DFT results

r2SCAN+rVV10 predicts that the (100) face of MgScY [P4/nmm, no. 129] (thickness t = 8.4 Å) has a WF of 3.23 eV.
PBEsol gives neutral antisite chromium on the niobium sublattice in CrMoN4Nb2 [C2/m, no. 12] (32-atom supercell) a D(E) averaged from about 0.4 eV below to about 0.4 eV above EF of 0.357 states/eV per atom, a spin polarization ratio near the Fermi energy of 1.33 %, a total spin magnetic moment of the cell of 0.137 μB and a maximum site-projected spin moment of 1.883 μB.
PBEsol+DMFT gives the (010) face of C3CrTaZr [Imm2, no. 44] (thickness t = 4.5 Å) a computed bandgap energy of 0.00 eV.
r²SCAN gives cadmium on the copper site in CuNi3 [C2/m, no. 12] (1/9 substitution) (remark: doubtful) a total spin magnetic moment of the cell of 17.86 μB.
HSEsol gives an atomically thin sheet of Bi2Sb4SeTe8 [Cm, no. 8] (layer count 2) a computed minimum direct energy gap of 0.807 eV.
LDA gives Se substituting for C in V2AlC MAX phase [P63/mmc] (1 in 8) (remark: doubtful: it includes the strain energy of another functional's geometry) a substitution energy of 3.95 eV.
PBEsol predicts that TiMo2Al8 [Cm] has a D(E) averaged from about 0.4 eV below to about 0.4 eV above EF of 0.450 states/eV per atom.
LDA gives S substituting for As (site 4 of 7) in In8PAs7 [Cm] (1 in 21) (remark: doubtful: it includes the strain energy of another functional's geometry) a substitution energy of -0.39 eV.
PET-OMat-S (machine-learned potential) predicts that HfTiTe2 [P-62m] has a volume per atom of 22.6 Å³/atom.
r²SCAN predicts that a neutral vacant indium site (site 1 of 2) in AlGaIn4N6 [P3, no. 143] (36-atom supercell) has an average displacement of first-nearest-neighbor atoms away from the defect site of 0.104 Å and a maximum atomic displacement in the host lattice of 0.253 Å.
PET-OMat-S (machine-learned potential) gives HfTiN2 [C2/m] a G_VRH of 145.9 GPa, a Young's modulus (Voigt–Reuss–Hill average) of 365.2 GPa, a νH of 0.252, a longitudinal wave speed cL in a polycrystal of 6.692 km s⁻¹, a shear sound speed (polycrystalline) of 3.855 km s⁻¹ and a θD from elastic constants of 577.4 K.
HSE06 predicts that strontium hexafluorogermanate [R-3m, no. 166] has a computed bandgap energy of 8.28 eV.